DFT results

PBEsol+DMFT run on Co3AlCu3 [No. 8] finished: largest lasting moment of a d shell in the paramagnet = 0.902 μB, largest instantaneous moment of a d shell = 1.641 μB, mass enhancement of the quasiparticles = 2.349
HSE06 run on Y4Ni2Si3Ge [No. 8] finished: calculated band gap = 0.0 eV
HSEsol run on SnInSbTe4 [R3m], sheet, 1 layer (remark: doubtful) finished: ionization potential = 5.5 eV
r²SCAN run on Zr2CoGa [No. 11], (010)-oriented surface, 3.7 Å thin film finished: mean distance to the nearest neighbour = 2.413 Å, distance between the film's outermost nuclei = 2.391 Å, shortest distance between two atoms = 2.352 Å